## trigonal AlAsGa<sub>2</sub>Sb<sub>2</sub> in P3m1, No. 156, +1% isotropic strain within the (0001) plane
DFT (PBEsol) results
volume per atom: 27.2 Å3/atom

## monoclinic AlB<sub>2</sub>N<sub>3</sub> in Cm, No. 8, [001] axis strained uniaxially by +2%
DFT (r2SCAN) results
volume per atom: 8.7 Å3/atom

## orthorhombic CN<sub>2</sub>Ta<sub>3</sub> in Amm2, No. 38, [010] axis strained uniaxially by +1.5%
DFT (PBEsol) results
volume per atom: 11.5 Å3/atom

## RbTaF3 in Pm-3m
PBE+rVV10L results
remark: doubtful: a missing or small moment may come from starting with too little spin, or none
volume per atom: 16.3 Å3/atom